Relaxed structures from a DFT study of interstitial H near the interface of amorphous La2O3 on amorphous HfO2

They can include metastable forms and reference structures, such as a clean host or a free molecule. Learned potentials proposed many of the starting structures, and made any amorphous part.

A periodic cell (HHf40La36O134, charge -1), relaxed in r2SCAN:
211
Lattice="11 0 0 0 11 0 0 0 24.8596" pbc="T T T"
La 1.967 9.144 0.126
La 1.205 4.675 0.347
O 4.397 6.158 0.293
O 8.253 2.157 0.378
Hf 9.658 7.103 0.37
O 0.571 7.357 0.895
La 7.584 10.539 0.936
O 0.696 10.802 0.89
La 4.339 1.938 1.097
O 0.299 2.998 1.514
La 7.563 4.354 1.485
O 8.831 8.497 1.466
O 5.868 8.572 1.597
O 9.508 5.59 1.715
O 2.881 8.527 2.097
O 5.984 0.606 2.265
O 3.638 3.819 2.333
La 4.009 6.004 2.836
La 0.731 0.786 2.984
O 6.343 5.715 3.044
O 3.224 0.845 3.079
La 4.53 9.797 3.267
O 9.459 0.143 3.394
La 0.771 7.979 3.375
La 7.643 7.721 3.455
O 8.143 3.483 3.569
La 10.57 4.273 3.711
O 1.549 5.878 3.794
La 7.543 1.234 4.017
La 3.428 2.766 4.518
O 9.696 7.852 4.473
O 6.569 9.443 4.515
O 1.101 10.04 4.508
O 0.941 2.578 4.552
O 4.244 4.93 5.024
O 3.825 8.238 5.052
O 5.723 2.251 5.254
La 6.561 4.51 5.34
La 9.851 10.088 5.72
O 7.288 6.675 5.825
O 10.018 4.383 5.904
O 8.44 0.911 6.187
La 2.57 6.4 6.3
La 2.646 10.426 6.322
O 0.651 7.704 6.48
La 9.575 6.584 6.623
La 5.623 8.212 6.649
O 2.811 1.939 6.712
La 0.507 2.602 6.926
O 5.04 10.449 7.176
O 0.527 10.894 7.221
La 6.51 1.244 7.418
O 1.664 4.564 7.652
O 9.076 8.844 7.664
O 6.504 3.608 7.843
O 4.356 5.923 7.812
O 3.027 8.662 7.918
La 3.89 3.54 8.242
La 0.626 8.806 8.567
O 9.6 6.074 8.938
O 5.902 8.161 9.165
O 4.51 1.545 9.406
O 0.645 2.346 9.364
O 7.471 0.318 9.517
La 4.367 10.014 9.544
La 7.72 4.834 9.555
La 8.05 8.989 9.717
La 0.521 4.913 9.908
La 3.889 6.63 9.94
O 1.599 7.091 10.032
O 2.022 10.381 10.018
La 9.843 1.01 10.188
O 2.884 4.16 10.383
O 10.236 9.625 10.418
O 9.255 3.444 10.494
La 2.281 1.445 10.788
O 5.927 4.131 11.079
La 6.211 1.711 11.224
O 3.76 8.441 11.546
O 4.552 0.068 11.704
O 7.851 5.982 11.739
La 1.287 8.886 11.797
O 8.472 1.237 12.109
O 0.177 1.388 12.246
O 4.407 5.903 12.337
O 7.703 9.616 12.339
O 0.846 4.718 12.441
O 10.768 7.173 12.417
H 3.867 2.067 12.479
La 3.048 4.087 12.788
Hf 6.366 5.149 12.782
La 9.665 3.28 12.878
La 8.638 7.713 13.119
O 2.127 10.866 13.165
O 7.251 3.379 13.349
Hf 4.199 7.684 13.328
Hf 8.15 0.053 13.627
Hf 4.098 0.277 13.636
O 6.19 0.887 13.571
O 6.21 7.21 13.668
O 2.195 7.531 13.658
Hf 0.682 6.232 13.883
Hf 0.513 0.642 14.188
O 9.926 9.893 14.153
O 4.441 9.436 14.41
O 5.183 4.368 14.452
O 9.624 1.524 14.559
O 1.307 2.372 14.67
O 10.568 4.59 14.764
O 4.24 1.845 14.95
Hf 6.287 2.489 14.919
O 2.345 5.095 14.918
O 7.874 5.85 14.854
O 10.276 7.256 15.064
O 4.434 7.046 15.476
O 7.659 8.947 15.459
O 7.508 0.765 15.688
Hf 6.533 7.127 15.744
Hf 1.105 3.779 16.045
O 2.66 10.815 15.963
O 8.067 3.345 16.079
Hf 4.122 4.905 16.11
Hf 9.72 8.947 16.082
O 10.97 0.035 16.235
Hf 9.327 5.412 16.181
Hf 3.923 9.119 16.407
O 5.114 10.979 16.542
Hf 9.284 1.431 16.693
O 5.438 2.989 16.827
O 2.934 3.404 16.803
O 0.351 5.687 16.928
Hf 6.832 10.235 17.047
Hf 3.75 1.488 17.059
O 8.674 7.173 17.093
O 10.664 2.911 17.19
O 5.912 5.56 17.197
O 2.218 8.344 17.204
O 5.735 8.434 17.225
O 8.825 10.418 17.463
O 3.313 6.014 17.642
Hf 1.438 10.335 17.587
O 10.848 8.909 17.766
Hf 7.072 3.632 17.868
O 1.857 1.37 18.046
O 8.72 4.854 18.086
O 7.879 1.801 18.216
Hf 1.41 6.644 18.305
O 3.469 10.248 18.308
O 1.423 4.47 18.982
Hf 4.817 6.25 18.958
O 6.255 10.297 19.003
O 10.1 1.035 19.104
O 4.612 1.676 19.12
Hf 0.573 2.599 19.171
Hf 8.871 6.508 19.198
O 8.466 8.496 19.262
Hf 9.843 9.997 19.355
O 6.829 6.505 19.634
O 0.917 10.305 19.61
O 10.842 6.941 19.674
O 4.449 4.554 19.828
O 7.019 3.417 19.876
Hf 4.469 10.789 19.934
O 2.686 6.637 20.088
O 4.763 7.924 20.1
Hf 6.667 8.605 20.169
O 9.936 3.272 20.329
Hf 8.427 1.85 20.357
Hf 5.241 2.82 20.774
Hf 2.416 4.665 20.809
O 8.492 10.753 20.814
O 1.709 2.59 20.851
O 3.155 9.647 21.194
O 9.05 5.84 21.308
O 10.332 9.091 21.274
O 5.737 9.945 21.419
O 0.633 5.184 21.502
Hf 1.22 9.925 21.51
O 6.695 1.67 21.638
O 4.114 1.052 21.657
O 7.55 7.927 21.823
Hf 3.603 7.632 21.859
O 3.719 3.497 22.013
Hf 10.809 7.002 21.953
Hf 10.098 4.022 22.289
O 6.111 4.226 22.313
O 9.072 2.179 22.43
Hf 7.346 5.926 22.522
O 1.529 8.096 22.456
O 2.976 5.828 22.584
Hf 8.559 9.547 22.555
O 1.064 0.436 22.7
O 5.369 6.672 22.698
Hf 2.468 2.006 22.811
Hf 4.977 10.694 23.127
O 0.633 3.113 23.376
O 8.387 4.379 23.448
O 9.689 8.058 23.394
Hf 7.238 2.554 23.499
Hf 4.496 4.761 23.61
O 10.613 5.728 23.674
O 4.101 8.802 23.665
O 6.684 9.42 23.852
O 9.065 10.713 23.992
O 3.342 0.563 24.125
O 6.038 0.972 24.198
O 3.062 3.375 24.358
O 7.404 6.606 24.473
La 10.462 1.42 24.585
Hf 5.676 7.736 24.671
O 5.836 3.624 24.778

A periodic cell (HHf40La36O134, charge -1), relaxed in r2SCAN:
211
Lattice="11 0 0 0 11 0 0 0 24.8596" pbc="T T T"
La 1.956 9.196 0.057
La 1.202 4.733 0.309
O 4.435 6.202 0.285
Hf 9.659 7.148 0.321
O 8.271 2.205 0.368
O 0.582 7.385 0.848
La 7.599 10.579 0.902
O 0.704 10.855 0.863
La 4.352 1.974 1.088
O 8.863 8.55 1.437
O 0.303 3.051 1.5
La 7.577 4.383 1.47
O 5.904 8.606 1.563
O 9.494 5.665 1.711
O 2.876 8.591 2.038
O 5.991 0.625 2.254
O 3.709 3.824 2.362
La 4.026 6.029 2.837
La 0.733 0.805 2.968
O 6.362 5.739 3.045
O 3.226 0.855 3.127
La 4.542 9.809 3.214
La 0.775 7.978 3.306
O 9.462 0.169 3.392
La 7.686 7.729 3.405
O 8.137 3.494 3.548
La 10.585 4.285 3.69
O 1.555 5.878 3.734
La 7.54 1.247 4.012
O 0.948 2.587 4.55
La 3.432 2.791 4.535
O 9.722 7.849 4.458
O 6.598 9.442 4.5
O 1.069 10.028 4.473
O 4.259 4.965 5.024
O 3.854 8.21 4.972
O 5.739 2.277 5.263
La 6.572 4.526 5.302
La 9.845 10.075 5.692
O 7.303 6.68 5.801
O 9.997 4.373 5.88
O 8.449 0.912 6.19
La 2.622 10.473 6.233
La 2.592 6.403 6.33
O 0.655 7.662 6.516
La 5.661 8.257 6.54
La 9.584 6.566 6.628
O 2.804 1.923 6.735
La 0.475 2.624 6.94
O 5.04 10.483 7.111
O 0.531 10.878 7.194
La 6.543 1.239 7.43
O 1.665 4.543 7.636
O 9.076 8.824 7.657
O 3.025 8.734 7.832
O 6.453 3.555 7.921
O 4.315 5.856 7.869
La 3.877 3.496 8.286
La 0.616 8.835 8.556
O 9.62 5.987 8.934
O 5.868 8.175 9.062
O 0.511 2.391 9.38
La 4.311 10.011 9.386
O 7.431 0.255 9.532
O 4.487 1.393 9.549
La 7.72 4.778 9.577
La 8.003 8.923 9.708
La 0.575 4.963 9.948
La 3.984 6.652 9.966
O 1.7 7.12 10.004
O 2.032 10.343 10.033
La 9.717 0.942 10.223
O 2.926 4.183 10.351
O 10.194 9.541 10.427
O 9.071 3.307 10.59
La 2.081 1.425 10.844
O 5.911 4.083 11.161
La 6.168 1.783 11.313
O 7.782 6.052 11.643
O 3.922 8.621 11.567
La 1.315 8.847 11.803
O 8.365 1.138 12.188
O 0.072 1.201 12.245
O 4.5 5.943 12.312
O 10.812 7.027 12.301
O 7.527 9.536 12.31
O 3.89 1.724 12.364
O 0.933 4.556 12.403
La 3.233 3.99 12.73
Hf 6.426 5.177 12.838
La 9.71 3.1 12.93
La 8.691 7.694 13.038
O 2.096 10.778 13.154
Hf 4.266 7.73 13.328
O 7.255 3.324 13.369
O 2.267 7.383 13.51
O 5.998 0.786 13.606
O 6.263 7.219 13.686
Hf 7.99 10.918 13.652
Hf 0.736 6.106 13.785
Hf 3.877 0.42 13.999
O 9.742 9.861 14.019
Hf 0.453 0.389 14.288
O 4.38 9.467 14.424
O 5.239 4.423 14.463
O 1.351 2.197 14.633
O 9.669 1.419 14.67
O 10.619 4.5 14.721
O 7.912 5.812 14.807
O 2.395 4.994 14.866
O 10.279 7.133 14.93
Hf 6.293 2.484 14.952
O 4.223 2.049 15.068
O 7.657 8.972 15.433
O 4.487 7.093 15.486
O 0.638 9.726 15.545
O 7.468 0.848 15.678
Hf 6.615 7.135 15.742
O 2.779 0.017 15.901
Hf 1.165 3.64 15.93
Hf 9.856 8.827 15.988
O 8.093 3.388 16.102
Hf 4.138 4.903 16.115
Hf 9.4 5.347 16.155
Hf 4.021 9.12 16.428
H 0.073 0.701 16.545
O 5.176 10.997 16.485
Hf 9.26 1.571 16.733
O 5.464 3.064 16.861
O 2.935 3.452 16.88
O 0.4 5.736 16.87
O 8.717 7.138 17.022
Hf 6.917 10.281 17.03
Hf 3.788 1.548 17.161
O 10.654 3.078 17.185
O 5.949 5.593 17.211
O 5.801 8.457 17.247
O 2.336 8.382 17.291
O 8.976 10.502 17.264
Hf 1.451 10.34 17.427
O 3.35 6.032 17.628
O 10.85 8.924 17.787
Hf 7.079 3.716 17.906
O 1.855 1.438 18.01
O 8.752 4.889 18.099
O 7.809 1.83 18.229
O 3.483 10.396 18.238
Hf 1.435 6.649 18.271
Hf 4.839 6.298 18.946
O 10.068 1.135 19.04
O 1.439 4.545 19.005
O 6.273 10.366 18.97
O 4.645 1.732 19.14
Hf 0.6 2.668 19.135
Hf 8.896 6.582 19.141
O 8.451 8.586 19.13
Hf 9.865 10.079 19.254
O 0.917 10.398 19.513
O 6.862 6.556 19.633
O 10.858 6.962 19.652
O 4.484 4.598 19.831
O 7.048 3.482 19.906
Hf 4.483 10.83 19.917
O 2.737 6.673 20.084
O 4.787 7.997 20.052
Hf 6.692 8.666 20.126
O 9.962 3.316 20.326
Hf 8.443 1.902 20.351
O 1.733 2.638 20.827
Hf 5.26 2.874 20.791
Hf 2.439 4.714 20.811
O 8.513 10.807 20.77
O 3.159 9.687 21.125
O 10.341 9.137 21.19
O 9.07 5.886 21.28
Hf 1.223 9.982 21.409
O 5.751 9.992 21.391
O 0.66 5.238 21.511
O 4.124 1.089 21.642
O 6.706 1.707 21.645
Hf 3.614 7.683 21.816
O 7.599 7.989 21.772
Hf 10.821 7.055 21.904
O 3.73 3.537 22.018
Hf 10.106 4.076 22.266
O 6.113 4.271 22.314
O 9.085 2.228 22.423
O 1.542 8.156 22.386
Hf 7.359 5.976 22.471
Hf 8.598 9.607 22.504
O 1.081 0.462 22.649
O 2.998 5.885 22.591
O 5.39 6.733 22.66
Hf 2.474 2.043 22.791
Hf 5 10.745 23.107
O 0.646 3.156 23.353
O 8.386 4.429 23.418
O 9.748 8.143 23.362
Hf 7.252 2.6 23.49
Hf 4.506 4.806 23.61
O 4.112 8.858 23.634
O 10.602 5.776 23.654
O 6.701 9.469 23.816
O 9.068 10.776 23.955
O 3.353 0.608 24.107
O 6.048 1.017 24.2
O 3.07 3.425 24.361
O 7.436 6.675 24.418
La 10.473 1.469 24.558
Hf 5.693 7.786 24.627
O 5.847 3.659 24.777

A periodic cell (HHf40La36O134, charge -1), relaxed in r2SCAN:
211
Lattice="11 0 0 0 11 0 0 0 24.8596" pbc="T T T"
La 1.961 9.174 0.099
La 1.232 4.728 0.306
O 4.428 6.162 0.316
O 8.271 2.176 0.377
Hf 9.67 7.124 0.365
O 0.586 7.363 0.898
La 7.608 10.555 0.918
O 0.705 10.842 0.868
La 4.378 1.94 1.108
O 8.851 8.532 1.45
O 0.324 3.049 1.503
La 7.57 4.352 1.486
O 5.9 8.557 1.605
O 9.478 5.644 1.746
O 2.891 8.587 2.065
O 6.016 0.588 2.272
O 3.813 3.788 2.401
La 4.073 6.006 2.887
La 0.776 0.779 2.973
O 3.258 0.838 3.11
O 6.399 5.709 3.073
La 4.568 9.785 3.243
O 9.514 0.142 3.418
La 7.711 7.7 3.423
La 0.849 7.945 3.379
O 8.164 3.441 3.547
La 10.604 4.267 3.663
O 1.604 5.824 3.737
La 7.58 1.2 4.027
O 0.982 2.578 4.521
La 3.475 2.761 4.541
O 9.756 7.836 4.458
O 6.634 9.423 4.525
O 1.148 10.024 4.493
O 3.918 8.108 4.938
O 4.309 4.912 5.086
O 5.767 2.21 5.267
La 6.641 4.458 5.334
La 9.904 10.062 5.706
O 7.347 6.633 5.822
O 9.995 4.355 5.865
O 8.526 0.917 6.212
La 2.677 10.446 6.275
La 2.652 6.374 6.358
O 0.718 7.659 6.458
La 9.633 6.562 6.604
La 5.705 8.2 6.55
O 2.829 1.89 6.753
La 0.466 2.607 6.876
O 5.089 10.416 7.129
O 0.604 10.815 7.215
La 6.587 1.187 7.436
O 1.674 4.519 7.622
O 9.108 8.808 7.615
O 6.53 3.533 7.847
O 3.115 8.628 7.816
O 4.345 5.787 7.926
La 3.936 3.472 8.24
La 0.687 8.76 8.547
O 9.654 6.144 8.949
O 5.955 8.066 9.087
O 0.413 2.337 9.236
La 4.431 9.894 9.412
O 7.426 0.146 9.489
O 4.507 1.346 9.493
La 7.727 4.861 9.517
La 8.115 8.834 9.69
La 0.538 4.896 9.896
La 3.991 6.517 10.038
O 1.72 7.018 10.013
O 2.154 10.217 9.978
La 9.64 0.976 10.168
O 2.838 3.897 10.36
O 10.271 9.636 10.353
La 2.108 1.399 10.51
O 9.204 3.466 10.497
O 5.92 4.157 10.905
La 6.007 1.84 11.328
O 3.937 8.48 11.562
O 7.712 6.017 11.694
La 1.298 8.841 11.778
O 8.302 1.234 12.087
O 0.121 1.281 12.163
O 3.693 1.415 12.29
O 7.636 9.557 12.335
O 0.858 4.648 12.393
O 4.294 5.757 12.422
O 10.74 7.114 12.363
La 9.676 3.26 12.839
La 3.003 3.728 12.839
Hf 6.274 5.064 12.755
H 5.217 3.173 13.053
La 8.599 7.661 13.139
Hf 4.191 7.63 13.347
O 1.979 10.574 13.345
O 7.39 3.451 13.368
Hf 8.014 0.032 13.597
O 5.995 0.797 13.574
O 2.185 7.474 13.582
O 6.175 7.132 13.67
Hf 0.7 6.172 13.807
Hf 3.838 0.336 14.013
Hf 0.379 0.544 14.109
O 9.819 9.898 14.138
O 4.389 9.399 14.411
O 9.555 1.521 14.502
O 1.305 2.285 14.567
O 10.589 4.564 14.741
Hf 6.214 2.586 14.834
O 5.49 4.641 14.754
O 2.386 4.99 14.872
O 7.977 5.946 14.92
O 4.126 2.061 14.996
O 10.362 7.266 15.041
O 4.364 7.052 15.502
O 7.635 8.877 15.498
O 7.455 0.782 15.638
Hf 6.465 7.027 15.733
O 2.715 10.899 15.925
Hf 1.104 3.683 15.965
O 8.084 3.347 16.072
Hf 9.712 8.91 16.078
O 10.979 0.058 16.192
Hf 4.078 4.904 16.158
Hf 9.408 5.426 16.203
O 5.102 0.006 16.439
Hf 3.931 9.078 16.411
Hf 9.241 1.452 16.611
O 5.437 2.977 16.852
O 2.879 3.413 16.89
O 0.437 5.638 16.905
Hf 6.82 10.235 16.996
Hf 3.776 1.526 17.158
O 10.674 2.89 17.171
O 8.853 7.191 17.151
O 2.205 8.371 17.194
O 5.724 8.418 17.207
O 5.916 5.575 17.288
O 8.81 10.46 17.427
Hf 1.44 10.364 17.554
O 3.342 6.043 17.681
Hf 7.093 3.637 17.844
O 10.843 8.98 17.753
O 1.855 1.374 18.072
O 8.729 4.874 18.089
O 7.926 1.822 18.211
Hf 1.424 6.608 18.319
O 3.489 10.298 18.269
O 1.419 4.517 19.038
Hf 4.85 6.258 19.005
O 6.236 10.302 18.96
O 4.616 1.684 19.14
O 10.13 1.05 19.21
Hf 0.572 2.632 19.177
Hf 8.89 6.529 19.201
O 8.473 8.519 19.254
Hf 9.852 10.02 19.337
O 0.945 10.291 19.579
O 6.855 6.527 19.695
O 10.862 6.966 19.674
O 7.016 3.416 19.863
O 4.444 4.561 19.864
Hf 4.47 10.785 19.938
O 2.711 6.652 20.124
O 4.783 7.962 20.105
Hf 6.692 8.645 20.174
O 9.935 3.325 20.322
Hf 8.441 1.867 20.353
Hf 5.256 2.837 20.794
Hf 2.428 4.681 20.846
O 8.456 10.749 20.799
O 1.72 2.612 20.853
O 3.165 9.658 21.192
O 9.073 5.871 21.323
O 10.339 9.125 21.262
O 5.751 9.982 21.414
O 0.645 5.221 21.53
Hf 1.229 9.95 21.487
O 4.12 1.064 21.659
O 6.71 1.687 21.65
O 7.566 7.959 21.839
Hf 3.606 7.644 21.863
O 3.731 3.507 22.043
Hf 10.816 7.033 21.955
Hf 10.104 4.048 22.281
O 6.121 4.241 22.311
O 9.095 2.199 22.422
O 1.538 8.126 22.449
Hf 7.353 5.949 22.506
Hf 8.579 9.578 22.546
O 2.977 5.845 22.631
O 1.078 0.452 22.69
O 5.372 6.684 22.697
Hf 2.482 2.016 22.823
Hf 4.992 10.71 23.131
O 0.655 3.143 23.367
O 8.393 4.397 23.437
O 9.727 8.105 23.402
Hf 7.257 2.569 23.495
Hf 4.515 4.772 23.627
O 10.609 5.754 23.688
O 4.112 8.818 23.668
O 6.69 9.441 23.856
O 9.073 10.759 23.975
O 3.354 0.573 24.129
O 6.051 0.99 24.205
O 3.08 3.388 24.39
O 7.421 6.63 24.456
La 10.477 1.46 24.579
Hf 5.687 7.747 24.668
O 5.858 3.631 24.774

A periodic cell (HHf40La36O134, net moment 1 μB), relaxed in r2SCAN:
211
Lattice="11 0 0 0 11 0 0 0 24.8596" pbc="T T T"
La 1.971 9.162 0.099
La 1.225 4.707 0.311
O 4.427 6.157 0.306
O 8.274 2.168 0.374
Hf 9.671 7.114 0.357
O 0.59 7.351 0.88
La 7.609 10.546 0.919
O 0.71 10.825 0.875
La 4.37 1.937 1.105
O 0.319 3.031 1.506
La 7.577 4.351 1.473
O 8.864 8.521 1.452
O 5.906 8.559 1.595
O 9.491 5.633 1.738
O 2.895 8.557 2.068
O 6.011 0.589 2.27
O 3.756 3.793 2.381
La 4.049 6.003 2.863
La 0.763 0.782 2.972
O 3.25 0.83 3.123
O 6.384 5.704 3.066
La 4.563 9.781 3.239
O 9.496 0.139 3.41
La 7.703 7.698 3.417
La 0.815 7.951 3.35
O 8.158 3.456 3.546
La 10.599 4.267 3.675
O 1.588 5.846 3.763
La 7.574 1.215 4.015
O 0.972 2.575 4.536
La 3.461 2.764 4.537
O 9.741 7.831 4.466
O 6.62 9.41 4.525
O 1.117 10.016 4.488
O 3.887 8.158 4.977
O 4.29 4.926 5.062
O 5.766 2.234 5.27
La 6.617 4.483 5.299
La 9.883 10.06 5.695
O 7.334 6.64 5.821
O 9.998 4.355 5.875
O 8.502 0.911 6.205
La 2.622 6.38 6.336
La 2.657 10.444 6.253
O 0.693 7.662 6.489
La 5.692 8.208 6.545
La 9.617 6.556 6.613
O 2.825 1.903 6.746
La 0.471 2.603 6.893
O 5.071 10.43 7.129
O 0.579 10.839 7.205
La 6.569 1.2 7.414
O 1.658 4.531 7.642
O 9.1 8.818 7.646
O 3.079 8.654 7.843
O 6.483 3.517 7.924
O 4.328 5.804 7.909
La 3.91 3.481 8.247
La 0.66 8.797 8.548
O 9.615 6.075 8.95
O 5.93 8.091 9.099
O 0.465 2.353 9.292
La 4.381 9.921 9.39
O 7.408 0.214 9.532
O 4.482 1.352 9.526
La 7.71 4.829 9.541
La 8.077 8.875 9.693
La 0.545 4.913 9.894
La 3.968 6.573 10.001
O 1.696 7.056 10.023
O 2.109 10.277 10.002
La 9.691 0.973 10.179
O 2.861 3.997 10.373
O 10.247 9.618 10.392
O 9.153 3.405 10.524
La 2.132 1.424 10.622
O 5.921 4.107 11.044
La 6.114 1.748 11.261
O 3.921 8.536 11.569
O 7.78 5.996 11.713
La 1.304 8.849 11.782
O 8.352 1.2 12.124
O 0.114 1.326 12.199
O 3.8 1.558 12.335
O 7.636 9.561 12.334
O 0.876 4.647 12.413
O 4.371 5.83 12.383
O 10.768 7.106 12.371
La 3.046 3.858 12.8
Hf 6.335 5.136 12.801
La 9.656 3.245 12.858
H 5.279 3.098 12.996
La 8.641 7.68 13.112
Hf 4.215 7.673 13.342
O 2.027 10.672 13.271
O 7.279 3.365 13.37
Hf 8.038 -0.001 13.627
O 6.026 0.778 13.599
O 2.208 7.477 13.592
O 6.207 7.174 13.676
Hf 0.709 6.178 13.831
Hf 3.866 0.359 14.016
Hf 0.411 0.573 14.133
O 9.858 9.888 14.135
O 4.404 9.423 14.419
O 9.579 1.522 14.54
O 1.331 2.295 14.6
O 5.344 4.492 14.614
O 10.585 4.56 14.737
O 7.924 5.87 14.846
Hf 6.273 2.492 14.944
O 2.382 5.021 14.883
O 4.177 2.034 15.041
O 10.32 7.248 15.037
O 4.428 7.061 15.498
O 7.638 8.944 15.453
O 7.481 0.791 15.67
Hf 6.535 7.092 15.752
O 2.717 10.888 15.912
Hf 1.115 3.704 15.978
O 8.069 3.348 16.074
Hf 4.099 4.904 16.147
Hf 9.708 8.918 16.071
O 10.987 0.039 16.201
Hf 9.377 5.419 16.17
Hf 3.947 9.086 16.415
O 5.115 0.02 16.459
Hf 9.277 1.442 16.662
O 5.453 2.989 16.884
O 2.898 3.423 16.883
O 0.4 5.659 16.898
Hf 6.825 10.254 17.031
O 8.707 7.182 17.074
Hf 3.772 1.526 17.174
O 10.679 2.901 17.17
O 5.925 5.573 17.235
O 2.219 8.372 17.181
O 5.75 8.441 17.225
O 8.822 10.441 17.429
Hf 1.446 10.347 17.554
O 3.338 6.048 17.659
O 10.844 8.936 17.74
Hf 7.101 3.655 17.877
O 1.855 1.37 18.058
O 8.753 4.873 18.075
O 7.909 1.819 18.212
Hf 1.418 6.608 18.308
O 3.494 10.301 18.266
O 1.42 4.511 19.014
Hf 4.84 6.255 18.986
O 6.247 10.316 18.981
O 10.124 1.04 19.139
O 4.614 1.682 19.145
Hf 0.577 2.627 19.173
Hf 8.883 6.519 19.2
O 8.472 8.506 19.231
Hf 9.855 10.004 19.333
O 0.939 10.282 19.572
O 6.848 6.512 19.66
O 10.854 6.955 19.661
O 4.455 4.554 19.843
O 7.033 3.419 19.88
Hf 4.47 10.783 19.947
O 2.712 6.643 20.105
O 4.782 7.951 20.093
Hf 6.688 8.63 20.163
O 9.943 3.295 20.318
Hf 8.442 1.851 20.356
O 1.724 2.604 20.843
Hf 5.259 2.833 20.797
Hf 2.43 4.676 20.832
O 8.477 10.744 20.791
O 3.162 9.649 21.18
O 9.066 5.855 21.3
O 10.34 9.108 21.254
O 5.75 9.963 21.414
O 0.643 5.206 21.512
Hf 1.227 9.937 21.485
O 6.71 1.671 21.645
O 4.125 1.056 21.66
O 7.568 7.942 21.816
Hf 10.817 7.019 21.948
Hf 3.61 7.637 21.858
O 3.73 3.502 22.03
Hf 10.108 4.034 22.278
O 6.12 4.231 22.311
O 9.093 2.186 22.419
O 1.538 8.113 22.443
Hf 7.355 5.937 22.505
Hf 8.574 9.563 22.544
O 2.982 5.837 22.611
O 1.081 0.441 22.685
O 5.378 6.677 22.691
Hf 2.483 2.008 22.818
Hf 4.996 10.703 23.131
O 0.653 3.129 23.362
O 8.395 4.386 23.431
O 9.715 8.086 23.389
Hf 7.258 2.557 23.496
Hf 4.513 4.764 23.623
O 10.609 5.741 23.672
O 4.115 8.81 23.66
O 6.699 9.429 23.846
O 9.076 10.741 23.973
O 3.357 0.567 24.127
O 6.055 0.979 24.206
O 3.079 3.38 24.378
O 7.424 6.619 24.455
La 10.48 1.441 24.576
Hf 5.691 7.74 24.662
O 5.856 3.622 24.773
